crystal; system; method; remark; (-/+) CTL below the CBM [eV]
chlorine substituting for oxygen in amorphous InGaZnO4 with a low density of 5.53 g/cm³; O site originally coordinated by four In atoms at 2.14, 2.18, 2.25 and 2.26 Å; DD-PBE0; "a learned potential made the glass; not checked against measurements; one site in one model; the ion has left its site, so it's more like an interstitial near a neutral vacancy"; 0.01